| Formula | Symmetry | Case | Theory | Result |
|---|---|---|---|---|
| 4H-germanium | - | - | r2SCAN | calculated bandgap 0.24 eV |
| MgPb3Sn2Se6 | P3m1, trigonal | +2% uniaxial strain along [11-20], other dimensions held | r2SCAN | E_strain 2.886 meV per atom; uniaxial normal stress (compression negative) 1.666 GPa |
| Lu3AlTe6 | R-3, rhombohedral | - | MACE-MPA-0 (machine-learned potential) | lowest optical-branch frequency at the BZ center (negative for an imaginary mode) 42.25 1/cm |
| SiGeC2 | P3m1 | at 2 GPa | HSE06 | ΔV/V -0.929 % |
| Rb2PdPtO4 | Amm2, orthorhombic | -2.4% biaxial strain in the (100) plane | LDA | V/N 18.9 Å³/atom |
| Ru2CoNi2Al3 | R3m | +3% uniaxial strain along [1-100] | PBEsol | V/N 12.3 Å³/atom |
| Ta4InGa | C2/m, monoclinic | +1% biaxial strain in the (001) plane | r2SCAN | longest In–neighbour distance in the first coordination sphere 2.985 angstrom; lattice strain Δd/d_0 of the (001) planes -1.317 % |
| AgPS | Pnma, orthorhombic | at 2 GPa | HSE06 | calculated E_g (direct) 1.090 eV |